Calculated properties

Formula & Space group & Case & Functional & Result \\
\hline
PtAlSi & F-43m & - & DFT-HSE06 & DOS within ~0.2 eV of E$_F$ 0.281 states/eV per atom; mean carrier speed at the Fermi energy 10.68 10⁵ m/s; modulus of rigidity (Hill average) 42.28 GPa; Young's modulus (Voigt–Reuss–Hill average) 116.9 GPa; elastic stiffness c11 200.8 GPa; elastic stiffness c12 147.3 GPa \\
NbMoS$_2$Se$_2$ & P$\bar{6}$m2, #187 & in the MoVS$_2$Se$_2$ lattice & r2SCAN+D3(BJ) & DOS within ~0.2 eV of E$_F$ 0.517 states/eV per atom \\
TaP (tantalum phosphide) & R3m, #160 & - & r2SCAN-L & DOS within ~0.2 eV of E$_F$ 0.488 states/eV per atom; mean carrier speed at the Fermi energy 3.590 10⁵ m/s \\
VW & Fd-3m & +1.5% biaxial strain in the (111) plane & optB88-vdW & DOS within ~0.2 eV of E$_F$ 0.874 states/eV per atom; mean carrier speed at the Fermi energy 5.261 10⁵ m/s \\
ZrTiMoLi & F-43m & - & DFT (LDA) & DOS within ~0.2 eV of E$_F$ 0.700 states/eV per atom; mean carrier speed at the Fermi energy 3.947 10⁵ m/s \\
SnGe$_2$Se$_6$ & C2/m, #12 & - & rVV10 & DOS within ~0.2 eV of E$_F$ 0.483 states/eV per atom; modulus of rigidity (Hill average) 12.79 GPa; Young's modulus (Voigt–Reuss–Hill average) 34.25 GPa; Voigt-Reuss-Hill Poisson ratio ν$_{VRH}$ 0.339 \\
Cr2Ta2C3 & C2/m & +3% biaxial strain in the (010) plane & HISS & DOS within ~0.2 eV of E$_F$ 0.175 states/eV per atom; strain energy E$_s$ 34.70 meV/atom; mean in-plane stress σ$_∥$ (positive = tensile) 16.63 GPa \\
Mo$_4$ZrNb & F$\bar{4}$3m, #216 & - & EV93 & DOS within ~0.2 eV of E$_F$ 0.689 states/eV per atom \\